Within harmonic transition-state theory on RPBE//rev-vdW-DF2, the reaction CH3C(CH2)CH3* + O* → CH3C(CH2)CH2* + OH* on Mo(321) is found to have a log₁₀(k1/s⁻¹), forward step, per site with θ = 1 for each adsorbed reactant, T = 200 °C of -1.2, a log₁₀(k1/s⁻¹), forward step, per site with θ = 1 for each adsorbed reactant, T = 300 °C of 1.2, a log₁₀(k1/s⁻¹), forward step, per site with θ = 1 for each adsorbed reactant, T = 400 °C of 2.8 and a log₁₀(k_−1/s⁻¹), reverse step, per site with θ = 1 for each reacting adsorbate, T = 300 °C of 0.2.